Calculated properties

compound & space group & system & functional & max. displacement of host atoms [Å] \\
\hline
ZnO & P3m1, trigonal & neutral oxygen self-interstitial ($\mathrm{O_{i}}$), periodic cell with 30 atoms & r2SCAN & 0.675 \\
NbMnAu2 & P4/mmm & neutral B interstitial, 32-atom cell & PBEsol & 0.214 \\
CoC$_6$N$_6$H$_3$ & P$\bar{3}$1m, trigonal & neutral nitrogen self-interstitial ($\mathrm{N_{i}}$), periodic cell with 32 atoms & r2SCAN & 0.165 \\
WTa$_6$C$_7$ & P$\bar{1}$, triclinic & neutral boron interstitial ($\mathrm{B_{i}}$), periodic cell with 42 atoms & r2SCAN & 0.547 \\
CuSrGe & P$\bar{6}$m2, hexagonal & neutral helium interstitial ($\mathrm{He_{i}}$), periodic cell with 24 atoms & r2SCAN & 0.152 \\
Ca$_4$LiB$_3$N$_6$ & Im$\bar{3}$m, cubic & neutral hydrogen interstitial ($\mathrm{H_{i}}$), periodic cell with 28 atoms & r2SCAN & 0.327 \\
Rh2CuGe & Fm-3m & neutral N interstitial, 32-atom cell & r2SCAN & 0.525 \\
Al$_3$Ga$_2$N$_5$ & R3m, rhombohedral & neutral nitrogen self-interstitial ($\mathrm{N_{i}}$), periodic cell with 40 atoms & r2SCAN & 0.873 \\
Cu$_2$AgI$_4$ & P$\bar{4}$2m, tetragonal & neutral iodine self-interstitial ($\mathrm{I_{i}}$), periodic cell with 28 atoms & r2SCAN & 1.890 \\
Al$_3$Ga$_2$P$_5$ & I$\bar{4}$m2, tetragonal & neutral oxygen interstitial ($\mathrm{O_{i}}$), periodic cell with 50 atoms & HSE06 & 0.444 \\
Sn$_7$SiGe$_8$ & P1, triclinic & neutral fluorine interstitial ($\mathrm{F_{i}}$), periodic cell with 32 atoms & r2SCAN & 0.408 \\
ZnCdMg$_2$S$_4$ & P3m1, trigonal & neutral magnesium self-interstitial ($\mathrm{Mg_{i}}$), periodic cell with 48 atoms & PBEsol & 1.173 \\
Mo$_8$W & I4/mmm, tetragonal & neutral carbon interstitial ($\mathrm{C_{i}}$), periodic cell with 27 atoms & r2SCAN & 0.355 \\
Zn$_3$La$_5$ & P4/mmm, tetragonal & neutral hydrogen interstitial ($\mathrm{H_{i}}$), periodic cell with 32 atoms & r2SCAN & 0.094 \\
ZrTi2Sn2S10 & P3m1 & neutral O interstitial, 45-atom cell & r2SCAN+D3(BJ) & 0.889 \\
Ti$_2$ZrO$_6$ & C2, monoclinic & neutral zirconium self-interstitial ($\mathrm{Zr_{i}}$), periodic cell with 36 atoms & PBEsol & 1.075 \\